Calculated properties

crystal, case, method, remark, "E_B(Ga 2p) − ⟨E_B(Ga 2p, defect-free film)⟩ [eV]"
a-InGaZnO4 model prepared by cooling at 3 K/ps, "Ga atom (with a share of the trapped electrons; neighbours O at 1.86, 1.88 and 2.18 Å; nearest metal Zn at 2.44 Å; 1.67 Å from the defect) at an O vacancy holding one H (charge -1; as H on metal; the missing O was bonded to 1 In, 1 Ga and 2 Zn; nearest metals Ga at 1.7 Å, Zn at 1.9 Å, In at 2.4 Å, Zn at 2.5 Å and Ga at 3.5 Å)", LAK ΔSCF on r2SCAN geometries, "not checked against measurements; a learned potential made the glass; it may ionize in a larger cell; metals trap two of the electrons, and in HSE06 such forms are almost never as stable as charge +1; without the cell's charged background, about 0.2 eV higher per unit of positive charge", -0.93